{"compound": "gallium solute at the Σ5 (310)[001] coincidence-site-lattice symmetric tilt boundary in bcc molybdenum", "system": "Mo substitutional site, 2.1 Å off the boundary plane, 1 solute/0.78 nm²", "method": "DFT-r2SCAN", "remark": "this method missed its lab check", "segregation energy from a substitutional site in bulk Mo (negative if bound) [eV]": -0.15}